Computed values

When LuYO2Br2 (space group Pmma, no. 51) is calculated with r2SCAN+rVV10, the EST(h⁺) is 0.25 eV and the STH level depth is 1.35 eV.

When Ba3V2O8 (space group R-3m) is calculated with r²SCAN, the EST(h⁺) is 0.67 eV and the STH level depth is 2.15 eV.

When La2O2(SO4) (space group C2/c) is calculated with r²SCAN, the EST(h⁺) is 0.76 eV and the STH level depth is 2.13 eV.

We ran r²SCAN on CaBiO2I (space group Cmcm, no. 63) and found that its EST(h⁺) is 0.23 eV and its STH level depth is 0.93 eV.

We ran r²SCAN on Na3AgO2 (space group Ibam) (remark: no self-trapped carrier was found) and found that its EST(h⁺) is 0.00 eV.

When beta-Y2Si2O7 (space group C2/m) is calculated with r²SCAN, the EST(h⁺) is 0.96 eV and the STH level depth is 2.55 eV.

When thorium(IV) silicate (ThSiO4) (space group I4_1/amd, no. 141) is calculated with r²SCAN, the EST(h⁺) is 0.42 eV and the STH level depth is 1.63 eV.

We ran r²SCAN on Li3OI (space group Pm-3m) and found that its EST(h⁺) is 0.56 eV and its STH level depth is 1.58 eV.

We ran r²SCAN on Cs3TlV2O6F2 (space group P-3m1, no. 164) and found that its EST(h⁺) is 1.21 eV and its STH level depth is 2.51 eV.

We ran r2SCAN+rVV10 on cesium nonachlorodibismuthate (Cs3Bi2Cl9) (space group P-3m1, no. 164) and found that its EST(h⁺) is 0.28 eV and its STH level depth is 1.02 eV.

We ran r²SCAN on Pb2(SO3)(SO4) (space group Pm, no. 6) and found that its EST(h⁺) is 1.49 eV and its STH level depth is 3.04 eV.

When CsRb2KF4 (space group P4/mmm) is calculated with r²SCAN, the EST(h⁺) is 0.95 eV and the STH level depth is 2.57 eV.

We ran r²SCAN on BiPO4 (space group P21/m) and found that its EST(h⁺) is 0.57 eV and its STH level depth is 1.83 eV.

When HAsO2 (space group Iba2) is calculated with r2SCAN+rVV10, the EST(h⁺) is 0.27 eV and the STH level depth is 1.53 eV.

When AlSbO4 (space group I41md) is calculated with r²SCAN, the EST(h⁺) is 0.32 eV and the STH level depth is 1.44 eV.

We ran r²SCAN on yttrium oxysulphate (Y2O2(SO4)) (space group C2/c, no. 15) and found that its EST(h⁺) is 0.83 eV and its STH level depth is 2.26 eV.

When Na2ScO2F (space group P-3m1, no. 164) is calculated with r²SCAN, the EST(h⁺) is 0.49 eV and the STH level depth is 1.53 eV.

We ran r²SCAN on BePtF6 (space group R-3) and found that its EST(h⁺) is 0.93 eV and its STH level depth is 2.09 eV.

We ran r2SCAN+rVV10 on Cs2ZnCl4 (space group P21/m) and found that its EST(h⁺) is 0.81 eV and its STH level depth is 2.45 eV.

We ran r²SCAN on Bi2Si3O6(BO3)2 (space group I213) and found that its EST(h⁺) is 0.38 eV and its STH level depth is 1.25 eV.

We ran r²SCAN on K2MgCl4 (space group I4/mmm, no. 139) and found that its EST(h⁺) is 1.11 eV and its STH level depth is 3.03 eV.

We ran r²SCAN on NaLiSc2O4 (space group R-3m, no. 166) and found that its EST(h⁺) is 0.48 eV and its STH level depth is 1.51 eV.

We ran r2SCAN+rVV10 on Cs2ThCl6 (space group Fm-3m, no. 225) and found that its EST(h⁺) is 0.92 eV and its STH level depth is 2.98 eV.